Computed values

Al2In4P3Sb3 in Cm, #8, -1.5% biaxial strain in the (001) plane by HSE06 → calculated minimum direct energy gap 0.851 eV
C3Si in P3m1, #156 by PBE → crystallographic density D_x 3.267 g/cm³, mean nearest-neighbour (NN) spacing 1.658 angstrom, cell length a 2.826 angstrom, lattice constant c 14.14 angstrom, average C-site bond length (4 nearest neighbors) 1.722 angstrom